DFT results

NbOI2-type NbOCl2 monolayer, at -2% strain along the halogen-bridged axis with the other axis held, relaxed from a polar start
functional: r²SCAN
remark: not checked against measurements
lattice constant along the metal-oxygen chain axis: 3.881 Å
lattice constant along the halogen-bridged axis: 6.578 Å
separation of the two outermost atomic planes: 3.92 Å
metal dimerization (long minus short metal-metal distance across the halogen bridges): 0.775 Å
in-plane P_2D: 162 pC/m
metal-ion effective charge averaged over its polar off-centering: 9.7 e

NbOI2-type NbOBr2 monolayer, at +2% biaxial strain, relaxed from a polar start
functional: LDA
remark: not checked against measurements
lattice constant along the metal-oxygen chain axis: 3.890 Å
lattice constant along the halogen-bridged axis: 7.041 Å
separation of the two outermost atomic planes: 4.11 Å
metal dimerization (long minus short metal-metal distance across the halogen bridges): 0.996 Å
in-plane P_2D: 142 pC/m
metal-ion effective charge averaged over its polar off-centering: 9.9 e